At the DFT (r2SCAN) level, NiNdC (P4<sub>2</sub>/mmc) shows a bulk elastic modulus of 133 GPa.
At the r²SCAN+rVV10 level, CuScSe2 (C2/m) shows a formation energy from the elements of -1.29 eV/atom.
At the DFT (r2SCAN) level, Al<sub>4</sub>W (Cm) shows a net magnetization of 0.00 μB per atom.
At the r²SCAN+rVV10 level, Y<sub>2</sub>Si<sub>3</sub>O<sub>9</sub> (P6<sub>3</sub>/mcm) shows a formation energy from the elements of -3.39 eV/atom.